DFT results

formula, symmetry, system, method, remark, result
B2 MgLa, No. 221, "(001) plane strained biaxially by -3%, remaining dimensions unchanged", r2SCAN+D3(BJ)-ATM, -, density of states N(E) averaged over approximately E_F ± 0.2 eV 0.923 states/eV per atom; ⟨v_F⟩ 4.069 10⁵ m/s; ⟨σ_∥⟩ (tension positive) -2.591 GPa
Co1 Ni1 Pt1, No. 44, "+1.5% strain along the [100] axis, no transverse cell relaxation", DFT (LDA), -, density of states N(E) averaged over approximately E_F ± 0.2 eV 1.025 states/eV per atom; ⟨v_F⟩ 3.042 10⁵ m/s; spin polarization near the Fermi level -57.14 %; largest atomic spin magnetic moment 1.790 μB
Bi1 I2 Nb1 P2, No. 10, -, r2SCAN+rVV10, -, density of states N(E) averaged over approximately E_F ± 0.2 eV 0.431 states/eV per atom
Ni4GeSi3, R3, +1.2% uniaxial strain along [1-100], DFT (LDA), -, density of states N(E) averaged over approximately E_F ± 0.2 eV 0.332 states/eV per atom; energy relative to the unstrained structure 0.693 meV per atom; stress along the uniaxial loading direction (positive for tension) 1.730 GPa
Ba2 Nb1 O6 Ru1, No. 225, -, DFT-PBE, -, density of states N(E) averaged over approximately E_F ± 0.2 eV 0.344 states/eV per atom; spin polarization near the Fermi level -84.86 %; largest atomic spin magnetic moment 0.761 μB
Ge1 Pb2 Si1, No. 160, constrained to the Sn2GeSi lattice, DFT-PBE, doubtful, density of states N(E) averaged over approximately E_F ± 0.2 eV 0.094 states/eV per atom
Co1 Fe1 Ni1 Pt1, No. 47, -, DFT-r2SCAN, -, density of states N(E) averaged over approximately E_F ± 0.2 eV 0.460 states/eV per atom; ⟨v_F⟩ 4.633 10⁵ m/s; spin polarization near the Fermi level -37.14 %; largest atomic spin magnetic moment 3.131 μB
C2 Nb1 Si1, No. 160, -, LAK, -, density of states N(E) averaged over approximately E_F ± 0.2 eV 0.432 states/eV per atom; ⟨v_F⟩ 3.460 10⁵ m/s